Simulation summary

| formula | functional | remark | φBn [eV] | φBp [eV] |
|---|---|---|---|---|
| Cu15Si4(100)/SnSe(010) [Cmcm] stack | r2SCAN+rVV10 with HSE06 band edges | this method failed a lab check: a barrier's change between two metals on one substrate | -0.0157 | 0.505 |
| Ti3InN(100)/MgAl2O4(100) stack | r2SCAN+rVV10 with HSE06 band edges | this method failed a lab check: a barrier's change between two metals on one substrate | 3.81 | 3.46 |